DFT results

Calculations on the reaction Ru(acac)3(g) + 3 Al(C2H5)3(g) → RuAl(s) + 2 Al(C2H5)2(acac)(g) + 3/4 CHCCCH(g) + 5 C2H4(g) + 2 CO(g) + 21/4 H2(g) (acac: acetylacetonate) with rev-vdW-DF2 (remark: this method missed its lab check, putting depositions too far uphill) yield a ΔE_el for the reaction of 4.85 eV, a Δ_rG at 200 °C, p_i = 1 bar for every gas of -3.67 eV, a Δ_rG at 300 °C, p_i = 1 bar for every gas of -5.14 eV and a Δ_rG at 400 °C, p_i = 1 bar for every gas of -6.61 eV.